Simulation summary

When Cd2SbPTe6 in Cm, monoclinic is calculated with PBE+D3(BJ), the density of states N(E) averaged over approximately E_F ± 0.2 eV is 0.380 states/eV per atom.

We ran PBE on NbW2Mo in Pm (-0.75% uniaxial strain along [100]) and found that its density of states N(E) averaged over approximately E_F ± 0.2 eV is 0.428 states/eV per atom, its average electron speed at the Fermi level is 7.472 10⁵ m/s, its E_strained − E_unstrained is 0.748 meV/atom and its uniaxial stress (tension positive) is -2.042 GPa.

When hexagonal CoNiP in P-62m is calculated with PBEsol (remark: doubtful), the density of states N(E) averaged over approximately E_F ± 0.2 eV is 0.581 states/eV per atom.

When Ru3Cu in Pmm2, orthorhombic is calculated with r²SCAN+rVV10, the density of states N(E) averaged over approximately E_F ± 0.2 eV is 1.153 states/eV per atom and the average electron speed at the Fermi level is 2.962 10⁵ m/s.

When MoRe in P3m1, trigonal is calculated with RPBE, the density of states N(E) averaged over approximately E_F ± 0.2 eV is 1.123 states/eV per atom and the average electron speed at the Fermi level is 3.721 10⁵ m/s.

We ran PBEsol on Ga3AsSb2 in P3m1, trigonal (+3.6% uniaxial strain along [1-100]) and found that its density of states N(E) averaged over approximately E_F ± 0.2 eV is 0.034 states/eV per atom, its E_strained − E_unstrained is 8.438 meV/atom and its uniaxial stress (tension positive) is 2.932 GPa.

We ran AM05 on Ta3GeSi5 in Cm and found that its density of states N(E) averaged over approximately E_F ± 0.2 eV is 0.273 states/eV per atom.

When ZrMoPBr in Pmm2, orthorhombic is calculated with LDA, the density of states N(E) averaged over approximately E_F ± 0.2 eV is 0.498 states/eV per atom and the average electron speed at the Fermi level is 2.304 10⁵ m/s.

We ran PBE+D3(BJ) on WMoC2O2 in Cm (+2% uniaxial strain along [010]) and found that its density of states N(E) averaged over approximately E_F ± 0.2 eV is 0.322 states/eV per atom, its E_strained − E_unstrained is 5.301 meV/atom and its uniaxial stress (tension positive) is 8.035 GPa.

We ran PBEsol on ScCd in Pm-3m, cubic (on the lattice of AuCd) and found that its density of states N(E) averaged over approximately E_F ± 0.2 eV is 1.209 states/eV per atom and its average electron speed at the Fermi level is 2.809 10⁵ m/s.

We ran optB88-vdW on WSbBr in P-6m2, hexagonal and found that its density of states N(E) averaged over approximately E_F ± 0.2 eV is 0.785 states/eV per atom.

We ran PBEsol on Al3Ir in P6_3/mmc, hexagonal and found that its density of states N(E) averaged over approximately E_F ± 0.2 eV is 0.293 states/eV per atom.

We ran r2SCAN on HfTiW2Mo2 in Imm2, orthorhombic and found that its density of states N(E) averaged over approximately E_F ± 0.2 eV is 0.450 states/eV per atom.

When titanium arsenide in Fm-3m, cubic (on the lattice of ZrAs) is calculated with WC, the density of states N(E) averaged over approximately E_F ± 0.2 eV is 0.975 states/eV per atom and the average electron speed at the Fermi level is 3.675 10⁵ m/s.

When Ti2HfCN2 in P3m1, trigonal (+2% biaxial strain in the (0001) plane) is calculated with TPSS, the density of states N(E) averaged over approximately E_F ± 0.2 eV is 0.363 states/eV per atom.

We ran rev-vdW-DF2 on MoReTe4 in P-6m2 (at 3 GPa) and found that its density of states N(E) averaged over approximately E_F ± 0.2 eV is 0.625 states/eV per atom and its spin polarization near the Fermi level is 9.36 %.